Simulation summary

Cu7Rh in Fm-3m, cubic by PET-OMat-S (machine-learned potential) => lowest optical phonon at the zone centre (negative if imaginary) 100.8 cm⁻¹